Simulation summary

When gaseous Ge(OMe)3 (name: trimethoxogermanium) is calculated with ωB97M-V//ωB97X-D3(BJ) (remark: not checked against measurements), the vertical IE is 8.31 eV, the first adiabatic ionization energy is 7.09 eV, the EA (vertical) is 1.58 eV, the adiabatic electron affinity is 2.61 eV and the vertical electron detachment energy of the anion is 3.37 eV.
We ran CCSD(T)//ωB97X-D3(BJ) on gaseous ZrO(OH) (name: hydroxooxozirconium) (remark: not checked against measurements) and found that its vertical IE is 6.72 eV, its first adiabatic ionization energy is 6.69 eV, its EA (vertical) is 1.36 eV, its adiabatic electron affinity is 1.45 eV and its vertical electron detachment energy of the anion is 1.46 eV.
When gaseous BeMe2 (name: dimethylberyllium) is calculated with r2SCAN-D4//ωB97X-D3(BJ) (remark: not checked against measurements), the vertical IE is 10.12 eV and the first adiabatic ionization energy is 9.65 eV.
When gaseous GeMeI2 (name: diiodo(methyl)germanium) is calculated with ωB97M-V//ωB97X-D3(BJ) (remark: not checked against measurements), the vertical IE is 8.06 eV, the first adiabatic ionization energy is 7.23 eV and the adiabatic electron affinity is 3.13 eV.
We ran B2GP-PLYP-D3(BJ)//ωB97X-D3(BJ) on gaseous MoH2F3 (name: trifluorodihydridomolybdenum) (remark: not checked against measurements) and found that its vertical IE is 9.65 eV, its adiabatic ionisation energy to the rearranged cation is 8.74 eV, its EA (vertical) is 0.94 eV, its adiabatic electron affinity is 2.16 eV and its vertical electron detachment energy of the anion is 3.41 eV.
We ran CCSD(T)//ωB97X-D3(BJ) on gaseous SeO(OH) (name: hydroxooxoselenium) (remark: not checked against measurements) and found that its vertical IE is 9.03 eV, its first adiabatic ionization energy is 8.91 eV, its EA (vertical) is 1.10 eV, its adiabatic electron affinity is 1.48 eV and its vertical electron detachment energy of the anion is 1.65 eV.
We ran B2GP-PLYP-D3(BJ)//ωB97X-D3(BJ) on gaseous MoMe6 (name: hexamethylmolybdenum) (remark: not checked against measurements) and found that its vertical IE is 8.71 eV, its adiabatic IE to a weakly bound cationic complex of fragments is 5.66 eV, its EA (vertical) is 0.96 eV, its adiabatic electron affinity is 1.73 eV and its vertical electron detachment energy of the anion is 2.06 eV.
When gaseous ICN (name: cyanogen iodide) is calculated with r2SCAN-D4//ωB97X-D3(BJ) (remark: this method's mean absolute error is over its lab check's limit), the vertical IE is 10.64 eV.
We ran PBE0-D3(BJ)//ωB97X-D3(BJ) on gaseous GeH2Cl (name: chlorogermyl radical) (remark: not checked against measurements) and found that its vertical IE is 8.97 eV, its first adiabatic ionization energy is 8.02 eV, its EA (vertical) is 1.45 eV, its adiabatic electron affinity is 2.24 eV and its vertical electron detachment energy of the anion is 2.82 eV.
When gaseous BHMeCl (name: chloro(methyl)borane) is calculated with r2SCAN-D4//ωB97X-D3(BJ) (remark: this method's mean absolute error is over its lab check's limit), the vertical IE is 10.69 eV.
We ran ωB97M-V//ωB97X-D3(BJ) on gaseous AsBr (name: arsenic monobromide) (remark: not checked against measurements) and found that its vertical IE is 8.82 eV, its first adiabatic ionization energy is 8.70 eV, its EA (vertical) is 1.27 eV, its adiabatic electron affinity is 1.40 eV and its vertical electron detachment energy of the anion is 1.50 eV.
When gaseous SiCl2(NCO) (name: dichloro(isocyanato)silicon) is calculated with ωB97M-V//ωB97X-D3(BJ) (remark: not checked against measurements), the vertical IE is 8.85 eV, the first adiabatic ionization energy is 7.51 eV, the EA (vertical) is 1.93 eV, the adiabatic electron affinity is 3.00 eV and the vertical electron detachment energy of the anion is 3.83 eV.
When gaseous Zn(NHMe) (name: (methylamido)zinc) is calculated with r2SCAN-D4//ωB97X-D3(BJ) (remark: not checked against measurements), the vertical IE is 7.73 eV, the EA (vertical) is 1.04 eV, the adiabatic electron affinity is 1.17 eV and the vertical electron detachment energy of the anion is 1.39 eV.
When gaseous Ir(CO)(NO) (name: carbonyl(nitrosyl)iridium) is calculated with CCSD(T)//ωB97X-D3(BJ) (remark: not checked against measurements), the vertical IE is 9.08 eV, the EA (vertical) is 1.04 eV, the adiabatic electron affinity is 1.38 eV and the vertical electron detachment energy of the anion is 1.76 eV.
We ran ωB97M-V//ωB97X-D3(BJ) on gaseous Al(NH2)2 (name: diamidoaluminium) (remark: not checked against measurements) and found that its vertical IE is 7.57 eV, its first adiabatic ionization energy is 6.47 eV, its EA (vertical) is 0.78 eV, its adiabatic electron affinity is 1.12 eV and its vertical electron detachment energy of the anion is 1.38 eV.
When gaseous MePO3H2 (name: methylphosphonic acid) is calculated with PBE0-D3(BJ)//ωB97X-D3(BJ), the vertical IE is 10.83 eV.
We ran r2SCAN-D4//ωB97X-D3(BJ) on gaseous TaHCl (name: chlorohydridotantalum) (remark: not checked against measurements; a ground state's spin is unsure) and found that its vertical IE is 7.77 eV, its first adiabatic ionization energy is 7.45 eV, its EA (vertical) is 1.05 eV, its adiabatic electron affinity is 1.09 eV and its vertical electron detachment energy of the anion is 1.34 eV.
When gaseous ZnCl(OtBu) (name: (tert-butoxo)chlorozinc) is calculated with PBE0-D3(BJ)//ωB97X-D3(BJ) (remark: not checked against measurements), the vertical IE is 9.47 eV, the first adiabatic ionization energy is 9.07 eV, the adiabatic electron affinity is 0.79 eV and the vertical electron detachment energy of the anion is 2.13 eV.
We ran B2GP-PLYP-D3(BJ)//ωB97X-D3(BJ) on gaseous Si(NMe2)2(NEtMe) (name: bis(dimethylamido)(ethylmethylamido)silicon) (remark: not checked against measurements) and found that its vertical IE is 6.05 eV, its first adiabatic ionization energy is 4.76 eV, its EA (vertical) is 0.01 eV, its adiabatic electron affinity is 0.96 eV and its vertical electron detachment energy of the anion is 1.72 eV.
We ran CCSD(T)//ωB97X-D3(BJ) on gaseous Sn(OMe) (name: methoxotin) (remark: not checked against measurements) and found that its vertical IE is 6.72 eV, its first adiabatic ionization energy is 6.42 eV, its EA (vertical) is 0.81 eV, its adiabatic electron affinity is 0.96 eV and its vertical electron detachment energy of the anion is 1.04 eV.
We ran r2SCAN-D4//ωB97X-D3(BJ) on gaseous SiH(NMe2)2 (name: bis(dimethylamido)hydridosilicon) (remark: not checked against measurements) and found that its vertical IE is 6.62 eV, its first adiabatic ionization energy is 5.54 eV, its EA (vertical) is 0.12 eV, its adiabatic electron affinity is 0.87 eV and its vertical electron detachment energy of the anion is 1.76 eV.
When gaseous BMe2(NEt2) (name: (diethylamino)dimethylborane) is calculated with B2GP-PLYP-D3(BJ)//ωB97X-D3(BJ), the vertical IE is 8.73 eV.
When gaseous AlOBr (name: bromooxoaluminium) is calculated with r2SCAN-D4//ωB97X-D3(BJ) (remark: not checked against measurements), the vertical IE is 10.02 eV, the first adiabatic ionization energy is 9.75 eV, the EA (vertical) is 1.07 eV, the adiabatic electron affinity is 1.86 eV and the vertical electron detachment energy of the anion is 2.65 eV.
We ran PBE0-D3(BJ)//ωB97X-D3(BJ) on gaseous Fe(OH)2 (name: dihydroxoiron) (remark: not checked against measurements) and found that its vertical IE is 9.25 eV, its first adiabatic ionization energy is 8.97 eV, its EA (vertical) is 0.80 eV, its adiabatic electron affinity is 0.96 eV and its vertical electron detachment energy of the anion is 1.09 eV.